{"compound": "low-density amorphous structure of InGaZnO₄ at 5.53 grams per cubic centimetre", "system": "O atom (neighbours Ga at 1.90 Å (which has 4 O), Ga at 1.94 Å (5 O), Zn at 2.12 Å (5 O), In at 2.17 Å (6 O)), quenched structure 5, no defects, broadening of 1 eV, energy axis shifted so the ZnO peak matches experiment", "method": "r2SCAN with half a core hole", "remark": "such values missed their lab check; a learned potential made the glass", "onset of the O K-edge absorption (where the cross-section reaches 0.25 Mb) [eV]": 532.61, "centroid of the O K-edge absorption (over 528 to 548 eV) [eV]": 539.27, "peak energy of the O K-edge absorption (1st of 3 peaks) [eV]": 534.9, "peak energy of the O K-edge absorption (2nd of 3 peaks) [eV]": 541.6, "peak energy of the O K-edge absorption (3rd of 3 peaks) [eV]": 544.1}
{"compound": "amorphous In-Ga-Zn-O (In:Ga:Zn = 3:2:1)", "system": "O atom (neighbours Zn at 1.90 Å (which has 4 O), Zn at 1.99 Å (4 O), In at 2.14 Å (6 O), In at 2.42 Å (6 O)), quenched structure 7, no defects, broadening of 1 eV, energy axis shifted so the ZnO peak matches experiment", "method": "r2SCAN with a full core hole", "remark": "such values missed their lab check; a learned potential made the glass", "onset of the O K-edge absorption (where the cross-section reaches 0.25 Mb) [eV]": 531.63, "centroid of the O K-edge absorption (over 528 to 548 eV) [eV]": 538.48, "peak energy of the O K-edge absorption (1st of 3 peaks) [eV]": 533.8, "peak energy of the O K-edge absorption (2nd of 3 peaks) [eV]": 537.5, "peak energy of the O K-edge absorption (3rd of 3 peaks) [eV]": 542.4}
{"compound": "amorphous In-Ga-Zn-O (In:Ga:Zn = 10:1:1)", "system": "O atom (neighbours Zn at 1.90 Å (which has 5 O), In at 2.13 Å (5 O), In at 2.14 Å (6 O)), quenched structure 5, no defects, broadening of 1 eV, energy axis shifted so the ZnO peak matches experiment", "method": "LAK with a full core hole on r2SCAN geometries", "remark": "such values missed their lab check; a learned potential made the glass", "onset of the O K-edge absorption (where the cross-section reaches 0.25 Mb) [eV]": 530.75, "centroid of the O K-edge absorption (over 528 to 548 eV) [eV]": 538.29, "peak energy of the O K-edge absorption (1st of 5 peaks) [eV]": 532.9, "peak energy of the O K-edge absorption (2nd of 5 peaks) [eV]": 536.1, "peak energy of the O K-edge absorption (3rd of 5 peaks) [eV]": 538.4, "peak energy of the O K-edge absorption (4th of 5 peaks) [eV]": 544.3}
{"compound": "amorphous oxide of In and Zn in the atomic ratio 1:5", "system": "O atom (neighbours Zn at 1.92 Å (which has 4 O), Zn at 1.93 Å (4 O), Zn at 1.98 Å (4 O), Zn at 2.11 Å (5 O)), quenched structure 6, no defects, broadening of 1 eV, energy axis shifted so the ZnO peak matches experiment", "method": "r2SCAN with half a core hole", "remark": "such values missed their lab check; a learned potential made the glass", "onset of the O K-edge absorption (where the cross-section reaches 0.25 Mb) [eV]": 531.59, "centroid of the O K-edge absorption (over 528 to 548 eV) [eV]": 538.81, "peak energy of the O K-edge absorption (1st of 4 peaks) [eV]": 535.1, "peak energy of the O K-edge absorption (2nd of 4 peaks) [eV]": 537.2, "peak energy of the O K-edge absorption (3rd of 4 peaks) [eV]": 540.0, "peak energy of the O K-edge absorption (4th of 4 peaks) [eV]": 545.7}
{"compound": "non-crystalline Ga₂O₃", "system": "O atom (neighbours Ga at 1.82 Å (which has 4 O), Ga at 1.83 Å (4 O), Ga at 2.18 Å (5 O); 2.43 Å from the defect) at an O vacancy (charge +2; the missing O was bonded to 3 Ga; nearest metals Ga at 1.9 Å, Ga at 2.1 Å, Ga at 2.4 Å, Ga at 3.5 Å and Ga at 3.5 Å), broadening = 1 eV, energy calibrated to expt. ZnO peak", "method": "LAK with a full core hole on r2SCAN geometries", "remark": "such values missed their lab check; a learned potential made the glass", "onset of the O K-edge absorption (where the cross-section reaches 0.25 Mb) [eV]": 531.83, "centroid of the O K-edge absorption (over 528 to 548 eV) [eV]": 538.78, "peak energy of the O K-edge absorption (1st of 3 peaks) [eV]": 534.5, "peak energy of the O K-edge absorption (2nd of 3 peaks) [eV]": 537.6, "peak energy of the O K-edge absorption (3rd of 3 peaks) [eV]": 540.4}
{"compound": "amorphous oxide of Ga and Zn in the atomic ratio 1:2", "system": "O atom (neighbours Ga at 1.87 Å (which has 4 O), Zn at 1.89 Å (4 O), Zn at 2.02 Å (4 O)), defect-free, quenched sample 4, rearranged to a lower-energy structure, broadened by 1 eV, energy axis aligned to the experimental ZnO peak", "method": "r2SCAN with a full core hole", "remark": "such values missed their lab check; a learned potential made the glass", "onset of the O K-edge absorption (where the cross-section reaches 0.25 Mb) [eV]": 531.94, "centroid of the O K-edge absorption (over 528 to 548 eV) [eV]": 538.40, "peak energy of the O K-edge absorption (1st of 3 peaks) [eV]": 534.2, "peak energy of the O K-edge absorption (2nd of 3 peaks) [eV]": 540.0, "peak energy of the O K-edge absorption (3rd of 3 peaks) [eV]": 543.8}